Computed values

HSE06 gives an Al atom (bonded to 3 N at 1.81 to 1.82 Å; 2.4 Å from the defect's centre; 5.7 Å into the Al0.25Ga0.75N from the interface at the metal face (0001) of Al0.25Ga0.75N) at an N vacancy (charge +3; 5.8 Å into the Al0.25Ga0.75N from the interface at the N face (000-1) of Al0.25Ga0.75N) in a stack of Si3N4/Al0.25Ga0.75N structure with polar interfaces (remark: one small model of the interface) an IAO atomic charge of aluminum in the electronic ground state of 1.12 e.

HSE06 predicts that an Al atom (bonded to 4 N at 1.84 to 2.21 Å; 2.7 Å from the defect's centre; 0.8 Å into the Al0.25Ga0.75N from the interface at the Ga face (0001) of GaN) at an N vacancy (charge +3; 3.5 Å into the Al0.25Ga0.75N from the interface at the Ga face (0001) of GaN) in a stack of coherently strained Al0.25Ga0.75N on GaN(0001) (remark: one small model of the interface; the alloy is an ordered stand-in) has an IAO atomic charge of aluminum in the electronic ground state of 1.11 e.

HSE06 gives an Al atom (bonded to 3 O at 1.79 to 1.94 Å; 1.6 Å from the defect's centre; 4.1 Å into the amorphous Al2O3 from the interface) at an O vacancy (charge 0; 3.0 Å into the amorphous Al2O3 from the interface) in a stack of non-crystalline ZrO2 layer over a non-crystalline Al2O3 underlayer (remark: one small model of the interface) an IAO atomic charge of aluminum in the electronic ground state of 0.87 e.